Computed values

ωB97X-D3(BJ) gives the product complex for the gas-phase ligand-exchange reaction HfH₃Cl + SiH₄ → HfH₄ + SiH₃Cl (2S+1 = 1) a Hf–Cl distance (bond broken in the reaction) of 4.27 Å, a Mayer bond order for the hafnium–chlorine bond that undergoes cleavage in the reaction of 0.04, a Si–H distance (bond broken in the reaction) of 3.59 Å, a Mayer bond order for the silicon–hydrogen bond that undergoes cleavage in the reaction of 0.00, a r(Hf–H) for the bond made in the reaction of 1.85 Å and a MBO(Hf–H) for the bond formed during the reaction of 0.98. ωB97X-D3(BJ) gives the product complex of the gas-phase ligand exchange HfHCl3 + SiH4 → HfH2Cl2 + SiH3Cl (singlet) a Hf–Cl distance (bond broken in the reaction) of 2.73 Å, a Mayer bond order for the hafnium–chlorine bond that undergoes cleavage in the reaction of 0.32, a Si–H distance (bond broken in the reaction) of 2.67 Å, a Mayer bond order for the silicon–hydrogen bond that undergoes cleavage in the reaction of 0.04, a r(Hf–H) for the bond made in the reaction of 1.86 Å and a MBO(Hf–H) for the bond formed during the reaction of 0.92.